DFT results

With r2SCAN + SOC, we obtain for Na2LiCaCl5 (space group Cmc21) a magnitude of the valence-band spin splitting of 0.00 meV and a spin splitting of the conduction band of 0.00 meV.